We ran SevenNet-l3i5 (machine-learned potential) on Mg5S4Te (space group #87) and found that its min. optical phonon freq. at Γ (imag. as negative) is 68.16 1/cm.
We ran CHGNet 0.3.0 (machine-learned potential) on HfZr2NbSe8 (space group R3m) (at 4 GPa) and found that its volume is 21.4 Å³/atom.
We ran PBE0@PBE on Mg2ZrSnO6 (space group I4/m) and found that its computed energy gap is 4.49 eV.
We ran GGA-PBE on As2S6SnTl2 (space group #147) (remark: doubtful) and found that its average high-frequency dielectric constant is 8.162 and its zero-frequency electronic refractive index (directional average) is 2.857.
We ran GGA-PBE on Er3Co6Si2 (space group Im-3m) and found that its enthalpy of formation is -0.49 eV atom⁻¹.
We ran GGA-PBEsol on Ta3W2Ru5 (space group P4/mmm) and found that its DOS within ~0.2 eV of EF is 1.014 states/eV per atom.
When Ga3InSe3Te (space group #156) (biaxially strained by -0.8% in the (0001) plane) is calculated with PBE+D3(BJ), the unit cell dimension a is 3.886 Å, the cell parameter along the c axis is 16.39 Å, the D_calc is 5.332 g/cc, the mean nearest-neighbour distance is 2.550 Å, the minimum first-shell distance around Se is 2.508 Å and the longest Se bond length in the first coordination shell is 2.630 Å.
When MnNa6Te4 (space group #186) (FM state) is calculated with GGA-PBEsol, the magnetization M is 0.45 μ_B/atom.
We ran AM05 on Ge2LaRu2 (space group #139) and found that its DOS within ~0.2 eV of EF is 0.456 states/eV per atom.
When S2Ti (space group #164) is calculated with PBE+D3(BJ), the min. optical phonon freq. at Γ (imag. as negative) is 169.4 1/cm.
We ran PET-MAD-S 1.6 (machine-learned potential) on AlBi2In (space group #160) and found that its stiffness matrix element C44 is 18.88 GPa, its Poisson's ratio (Voigt–Reuss–Hill average) is 0.277, its polycrystalline longitudinal sound velocity is 3.230 km s⁻¹, its isotropic aggregate VS is 1.794 km s⁻¹ and its Debye temperature from elastic constants is 181.5 K.
When HfO4Sn (space group #65) (biaxially strained by +3% in the (001) plane) is calculated with GGA-PBE, the min. optical phonon freq. at Γ (imag. as negative) is 118.1 1/cm and the average high-frequency dielectric constant is 4.590.
When La2Ni5Si4 (space group #69) is calculated with GGA-PBE, the volume is 16.0 Å³/atom.
When cubic BaO3Sn (space group #221) is calculated with GW (G0W0@LDA), the computed lowest direct band-gap energy E_dir is 2.911 eV. As measured, it has a smallest direct gap of 3.5 eV (cubic perovskite, approximate).
We ran EAM (force field) on hexagonal close-packed Pt (biaxially strained by +4.5% in the (0001) plane) and found that its min. optical phonon freq. at Γ (imag. as negative) is 65.87 1/cm.
We ran GGA-PBE on O6PbRu2Sr (space group #121) (biaxially strained by +0.5% in the (001) plane) and found that its DOS within ~0.2 eV of EF is 0.489 states/eV per atom, its spin polarization near the Fermi level is -34.03 %, its highest spin moment of any atom is 0.976 Bohr magnetons, its E_strain is 0.466 meV per atom and its average in-plane stress (σxx + σyy)/2 (tensile > 0) is 1.236 GPa.
We ran GGA-PBEsol on B2LaS6Sc (space group #148) (constrained to the LuScB2S6 lattice) and found that its computed lowest direct band-gap energy E_dir is 1.999 eV.
We ran r²SCAN on alpha-PbO2-type GeO2 and found that its isotropic aggregate VS is 4.840 km s⁻¹ and its Debye temperature from elastic constants is 766.6 K. In experiments on GeO2 (amorphous), the transverse speed of sound is 2.21 km/s (290 K). In experiments on GeO2 (tetragonal, P42/mnm), the Debye temperature is 870 K.
We ran WC on AlBN2 (space group #160) and found that its me* is 0.42 m_e.
When CdI2-type NiO2 (biaxially strained by +1% in the (0001) plane) is calculated with PBE0, the computed energy gap is 2.84 eV.
When BaIr2P2 (space group #139) is calculated with revPBE, the DOS within ~0.2 eV of EF is 0.503 states/eV per atom.
When Ga2InP3 (space group #119) is calculated with r²SCAN, the hole conductivity effective mass (directional harmonic mean) is 0.219 m_e.
We ran SevenNet-0 (machine-learned potential) on Cd3Se4Zn (space group #8) and found that its volume is 28.3 Å³/atom.
We ran PBE+U on GaO4V (space group #65) and found that its me* is 0.76 m_e.
We ran mBJ on Cd2MgS4Zn (space group #156) (uniaxial strain ∥ [1-100]: -1%) and found that its hole conductivity effective mass (directional harmonic mean) is 0.741 m_e.
We ran GGA-PBE on FeHgPr4 (space group #216) and found that its enthalpy of formation is -0.11 eV atom⁻¹.
We ran GGA-PBE on RbSrLaTeO6 (space group F-43m) (at 3 GPa) (remark: doubtful) and found that its hole conductivity effective mass (directional harmonic mean) is 1.931 m_e.
We ran PET-OMat-S (machine-learned potential) on Co4Fe2PbSi (space group #166) (biaxially strained by -0.5% in the (0001) plane) and found that its E_strain is 0.507 meV per atom and its average in-plane stress (σxx + σyy)/2 (tensile > 0) is -1.280 GPa.
We ran SevenNet-l3i5 (machine-learned potential) on Nb2O6SrTa (space group #38) (uniaxial strain ∥ [001]: -1.6%) and found that its volume is 13.1 Å³/atom.
When Ac4Ge2HgLi (space group #166) (+3% strain along the [0001] axis, no transverse cell relaxation) is calculated with PET-MAD-S 1.6 (machine-learned potential), the E_strain is 5.286 meV per atom and the uniaxial stress (tension positive) is 1.664 GPa.
When zincblende GeSi is calculated with LDA, the volume is 20.8 Å³/atom.
We ran PBE+D3 on rocksalt BrRb and found that its hole conductivity effective mass (directional harmonic mean) is 1.504 m_e.